DFT results

HfTaSi (Ima2, No. 46) by PET-MAD-S 1.6 (machine-learned potential) -> average volume per atom 17.1 A^3/atom